Ni29Ir2O32 (Cm) by r2SCAN+U → bulk modulus 206 GPa